Calculated properties

Formula	Space group	Method	Remark	Formation energy from the elements [eV/atom]	lab value
FePtNi₂	Cmmm, No. 65	PET-OMat-S (machine-learned potential)	-	-0.10	-
Ga₂TeS	R3̄m, No. 166	PET-MAD-S 1.6 (machine-learned potential)	-	-0.29	-
PbGeSi2O8	P3m1	r²SCAN	-	-1.91	-
HfZr₂SnO₈	I4̄, No. 82	GGA-PBE	doubtful: it includes the strain energy of another functional's geometry	-2.92	-
PbHfO₃	P4mm, No. 99	vdW-DF-cx	-	-2.77	-
HfSc₃N₄	Pm3̄m, No. 221	GGA-PBE	-	-2.06	-
HfMoC	P3m1	GGA-PBE	doubtful: it includes the strain energy of another functional's geometry	-0.45	-
MoVSeTe₃	P3m1, No. 156	r2SCAN+rVV10	doubtful: it includes the strain energy of another functional's geometry	-0.43	-
VPtSi	F4̄3m, No. 216	GGA-PBEsol	-	-0.47	-
Mo2S3Se	P3m1	DFT-LDA	-	-1.04	-
Cu2InScO4	P2/m	r²SCAN	-	-1.97	-
Sn5S4Se	C2/m	GGA-PBE	-	-0.41	-
WCo₇	Pmm2, No. 25	GGA-PBE	-	0.06	-
CdTiO3	R-3c	SevenNet-0 (machine-learned potential)	-	-2.26	CdTiO3 (α): formation enthalpy = -294.42 kcal/mol (298 K)
Tl₂PbSnICl₅	Pmmm, No. 47	GGA-PBE	-	-0.94	-
LaYRu₄Sb₄	C2/m, No. 12	MS2	doubtful: it includes the strain energy of another functional's geometry	-0.52	-
Hf₂NO	R3̄m, No. 166	SevenNet-0 (machine-learned potential)	-	-2.03	-
HfZr₃S₂Se₆	Pm, No. 6	SevenNet-0+D3(BJ) (machine-learned potential)	-	-1.42	-
LuTaO₄	P2₁/c, No. 14	GGA-PBEsol	doubtful: it includes the strain energy of another functional's geometry	-3.37	-
TiNbRu2	P4/mmm	GGA-PBEsol	-	-0.48	-
Ge2SbGaTe5	P3m1	GGA-PBEsol	doubtful: it includes the strain energy of another functional's geometry	-0.15	-
MgCuO₂	Cm, No. 8	GGA-PBE	-	-1.46	-
HfZrTi2O8	P2	r²SCAN	-	-3.57	-
Zn₅Se₂Te₃	I4̄m2, No. 119	DFT-LDA	-	-0.51	-